First-principles data

BN in P-6m2, no. 187, 2D sheet, layer count 1
functional: r²SCAN+rVV10
electron affinity χ: 0.86 eV
lab value: BN (cubic, F-43m): electron affinity = -0.3 eV

NbSe₂ in P6₃/mmc, no. 194
functional: DFT (LDA)
DOS within ~0.4 eV of EF: 0.596 states/eV per atom

Ag₃Cr₃Se₂STe₃ in Cm, no. 8
functional: DFT (LDA)
highest spin magnetic moment among all atomic sites: 2.625 μB
mixing enthalpy with respect to R3m AgCrSeTe and R3m AgCrSTe: -10.50 meV atom⁻¹

AlBAs2, (11-20) film, about 9 Å thick ({110} on the underlying cubic axes), with P for the outermost As
functional: DFT-PBE
nearest-neighbor distance averaged over all atoms: 2.144 Å
thickness d from the bottommost to the topmost atom: 8.060 Å
nearest-neighbor distance between a substituted site and the rest of the film: 1.936 Å

B₂TaNbO₈ in I-4m2, no. 119
functional: MACE-MPA-0+D3(BJ) (machine-learned potential)
mean atomic volume: 9.0 A^3/atom

(101) MnFe surface in P4/mmm, no. 123, 5.9 Å thin film
functional: WC
remark: doubtful
DOS within ~0.2 eV of EF: 2.159 states/eV per atom

NbMoW₂Se₈ in Pmm2, no. 25
functional: rSCAN
DOS within ~0.4 eV of EF: 0.236 states/eV per atom

EuO in Fm-3m, (001) surface, 9.9 Å film
functional: DFT-r2SCAN
work function φ: 2.21 eV
lab value: EuO (Fm-3m): work function = 1.8 eV

CuPt-ordered Ga2PAs in R3m, (11-20) surface, 8.0 Å film
functional: DFT-PBE
ionization potential: 5.16 eV

(010) Si₂N₂O surface in Cmc2₁, no. 36, 8.2 Å thin film
functional: DFT-PBEsol
electron affinity χ: 3.13 eV

MoN, (11-20) film, about 9 Å thick, with Nb for the outermost Mo
functional: DFT-PBE
work function φ: 3.97 eV

ZrTiO₄ in Pmc2₁, no. 26
functional: DFT-PBEsol
lattice parameter a: 3.854 Å
b: 9.362 Å
cell parameter along the c axis: 6.126 Å
theoretical density: 3.052 g/cm3
nearest-neighbor distance averaged over all atoms: 1.894 Å
shortest interatomic distance: 1.782 Å
lab value: ZrTiO4 (orthorhombic, Pbcn): density = 5.15 g/cm³ (theoretical density from unit cell)

(11-20) Cd₂PCl surface in P3m1, no. 156, 8.6 Å thin film
functional: DFT-PBEsol
ionization potential: 5.35 eV

cubic spinel CdCr₂O₄, point defect In_Cd, substituted fraction x = 1/4
functional: SCAN
remark: doubtful: the moment doesn't fit the electron count, so bands are partly filled on this k-mesh
net spin magnetisation per cell: 24.71 μB
highest spin magnetic moment among all atomic sites: 2.933 μB

(110) Li₂O surface in Fm-3m, no. 225, 4.9 Å thin film
functional: SevenNet-l3i5 (machine-learned potential)
surface energy γ: 0.93 J m-2

Sn₃GeSe₈ in P-3m1, no. 164
functional: HSEsol
calculated lowest direct band-gap energy E_dir: 0.918 eV